DFT results

We ran DFT (PBEsol) on Ta4VWMn2 (P4/mmm) (+1% biaxial strain in the (001) plane) and found that its D(E) averaged from about 0.2 eV below to about 0.2 eV above EF is 0.672 states/eV per atom, its strain-induced change in total energy is 3.876 meV atom⁻¹ and its direction-averaged in-plane stress σip (positive for tension) is 4.177 GPa.
When Cu3Zr5 (P4/mmm) (+1.5% biaxial strain parallel to (001), zero out-of-plane strain) is calculated with DFT (r2SCAN), the D(E) averaged from about 0.2 eV below to about 0.2 eV above EF is 0.840 states/eV per atom, the strain-induced change in total energy is 6.060 meV atom⁻¹ and the direction-averaged in-plane stress σip (positive for tension) is 3.486 GPa.
When Pt3Co3MoTi (P-4m2) is calculated with DFT (PBEsol), the D(E) averaged from about 0.2 eV below to about 0.2 eV above EF is 0.952 states/eV per atom, the spin polarization ratio near the Fermi energy is -41.54 % and the largest local magnetic moment (spin contribution) is 1.363 μB.
When Ni4Co5Rh (P3m1) (-2.25% biaxial strain parallel to (0001), zero out-of-plane strain) is calculated with MS-PBEl, the D(E) averaged from about 0.2 eV below to about 0.2 eV above EF is 0.766 states/eV per atom, the spin polarization ratio near the Fermi energy is -54.74 % and the largest local magnetic moment (spin contribution) is 1.907 μB.
We ran BEEF-vdW on Fe4RuTi5 (P4/mmm) (ε_[110] = +0.8%, uniaxial) and found that its D(E) averaged from about 0.2 eV below to about 0.2 eV above EF is 0.335 states/eV per atom, its strain-induced change in total energy is 0.498 meV atom⁻¹ and its uniaxial stress σ (positive in tension) is 1.861 GPa.
We ran DFT (PBEsol) on W5Nb4 (C2/m) and found that its D(E) averaged from about 0.2 eV below to about 0.2 eV above EF is 0.506 states/eV per atom.
When In2Au (I4/mcm) is calculated with TM, the D(E) averaged from about 0.2 eV below to about 0.2 eV above EF is 0.386 states/eV per atom.
We ran DFT (PBEsol) on Co2NiCu4 (P1) (on the lattice of Co2PtCu4) and found that its D(E) averaged from about 0.2 eV below to about 0.2 eV above EF is 0.948 states/eV per atom, its spin polarization ratio near the Fermi energy is -63.14 % and its largest local magnetic moment (spin contribution) is 1.632 μB.
We ran DFT (PBEsol) on RuYPO (P4/nmm) and found that its D(E) averaged from about 0.2 eV below to about 0.2 eV above EF is 0.319 states/eV per atom.
We ran DFT (PBEsol) on AgPd3Hf2 (P4mm) and found that its D(E) averaged from about 0.2 eV below to about 0.2 eV above EF is 0.358 states/eV per atom, its G_Hill is 63.22 GPa, its modulus of elasticity (Hill average) is 168.8 GPa, its elastic stiffness constant C11 is 216.9 GPa, its elastic stiffness constant C12 is 167.2 GPa and its elastic stiffness constant C13 is 121.8 GPa.
When Mo7Ta (P4/mmm) (-2.4% [110] uniaxial strain, lateral dimensions fixed) is calculated with DFT-LDA (remark: doubtful), the D(E) averaged from about 0.2 eV below to about 0.2 eV above EF is 0.514 states/eV per atom.
When BiRbH6 (Pmmm) (under 2.5 GPa pressure) is calculated with optB88-vdW, the D(E) averaged from about 0.2 eV below to about 0.2 eV above EF is 0.202 states/eV per atom.